Sb1 Sc1 Se3 (R3m) by vdW-DF-cx → ΔEf -0.98 eV atom⁻¹
Li1 Ni1 O2 (C2/m), temperature: 300 by Boltzmann equation in the hybrid HSE06 (remark: without scattering by spins) → average lattice thermal conductivity at 300 K (HSE06) 14.1 W/mK, lattice thermal conductivity along the least conductive direction at 300 K (BTE, HSE06) 5.28 W/mK, lattice thermal conductivity anisotropy ratio κ_max/κ_min at 300 K (BTE, HSE06) 4.71
As4 Ga2 Hg1 Si1 (I4̄2m), temperature: 300, grain: 50 by Boltzmann equation in PET-MAD, on a structure that the potential relaxed and DFT didn't → mean lattice thermal conductivity κL at 300 K (BTE, machine learning potential) 8.53 W/mK, MLIP-BTE lattice thermal conductivity κL in the best-conducting direction at 300 K 8.97 W/mK, phonon thermal conductivity κph in the direction where it is lowest, from the Boltzmann equation with an ML potential at 300 K 7.65 W/mK, ratio of maximum to minimum directional lattice thermal conductivity at 300 K from the Boltzmann transport equation with a machine learning interatomic potential 1.17, Tr(κL)/3 of the isotope-pure crystal at 300 K from the phonon Boltzmann equation with an ML interatomic potential 8.62 W/mK, MLIP-predicted mean relative line width of the phonon modes at 300 K from the Peierls-Boltzmann equation 0.90 %
Cu2 O5 Zn3 (I4̄m2), temperature: 300 by Boltzmann equation in the hybrid HSE06 → mode-averaged relative phonon linewidth ⟨Γ/ω⟩ (HSE06 + BTE, 300 K) 1.05 %, HSE06 BTE fraction of phonon thermal conductivity arising from intermode tunneling at 300 K 1.19 %
AuCu3-type LuGa₃(110) by PBEsol → surface energy σ 1.25 J/m²
Zr4O5N2 (P1), (1-11) surface by r2SCAN → surface energy σ 1.08 J/m²
Na2AgAuO4 (P2/m) by r2SCAN → mass density 6.58 g/cm^3, energy above the lowest-energy combination of other phases 17 meV per atom, cohesive energy 3.31 eV atom⁻¹
Ba2 Mn1 O6 Ta1 (I4/mmm) by Boltzmann equation in r2SCAN+U (remark: without scattering by spins) → ratio of maximum to minimum directional lattice thermal conductivity at 300 K from the Boltzmann transport equation with r2SCAN+U 1.45, minimum over directions of the lattice thermal conductivity κl at 300 K from Boltzmann transport using r2SCAN with a Hubbard U correction 5.28 W/mK, mean phonon thermal conductivity κph at 300 K calculated using r2SCAN with a Hubbard U correction 6.90 W/mK
Be1 Cr2 O4 (Fd3̄m) by r2SCAN+U → shear modulus 126 GPa, modulus of elasticity in tension 315 GPa
ZnGaON (Pmc21) by r2SCAN → mass density 5.89 g/cm^3, cohesive energy 4.10 eV atom⁻¹
Ca3 O12 V3 Zn2 (I4₁/acd) by r2SCAN+U → bulk modulus B0 122 GPa
CsAgSiTe3 (P213) by r2SCAN+rVV10 → ΔEf -0.41 eV atom⁻¹
Ga3BN4 (Cm) by HSE06 → ΔEf -0.47 eV atom⁻¹
Al1 Nb4 O16 V3 (Pmm2) by r2SCAN+U → theoretical energy band gap 1.20 eV
AgCu3O4 (P42/m) by Boltzmann equation in r2SCAN+U → off-diagonal share of the phonon thermal conductivity at 300 K in an r2SCAN+U BTE calculation 1.97 %, mean relative phonon linewidth at 300 K (r2SCAN+U) 1.1 %
Li3Lu3Mo2O12 (Ia-3d) by r2SCAN+U → cell volume per atom 10.9 Å³ per atom
La3Ni2N3 (I4/mmm), (110) surface, no spin by r2SCAN → surface energy σ 0.92 J/m²
Ag1 As1 S1 (Pnma) by HSE06 → theoretical lowest direct bandgap 0.71 eV, mass density 5.02 g/cm^3, energy above the lowest-energy combination of other phases 10 meV per atom
SrLa2O4 (Fd-3m) by Boltzmann equation in the hybrid HSE06 → HSE06 BTE fraction of phonon thermal conductivity arising from intermode tunneling at 300 K 4.54 %, lattice thermal conductivity anisotropy ratio κ_max/κ_min at 300 K (BTE, HSE06) 1.00, lattice thermal conductivity along the least conductive direction at 300 K (BTE, HSE06) 7.82 W/mK, mode-averaged relative phonon linewidth ⟨Γ/ω⟩ (HSE06 + BTE, 300 K) 2.87 %, average lattice thermal conductivity at 300 K (HSE06) 7.8 W/mK
Br2 Zr1 (P6₃/mmc), temperature: 600, bands: hse06, carriers: electrons, doping: 19 by r2SCAN's bands fitted to HSE06's (with spin-orbit coupling) → HSE06 band gap of the underlying bands, including spin–orbit coupling 1.06 eV
rock-salt PbSe (Fm-3m) by r2SCAN+rVV10 → bulk modulus B0 55 GPa; vs measured: bulk modulus = 54 GPa (clausthalite)
Cr1 O8 Ti2 V2 (P1) by Meep, on r2SCAN+U with the gap of HSE06 → WGP ER (λ = 193 nm) 37.3 dB, WGP transmission T (λ = 193 nm) 26 %
Re2Os (P63/mmc), (10-11) surface by r2SCAN+rVV10 → vacuum work function 5.01 eV
Bi3 Cl16 Li3 Pb1 Zn1 (P2) by r2SCAN+rVV10 → mass density 4.30 g/cm^3, energy above the lowest-energy combination of other phases 26 meV per atom, cohesive energy 3.06 eV atom⁻¹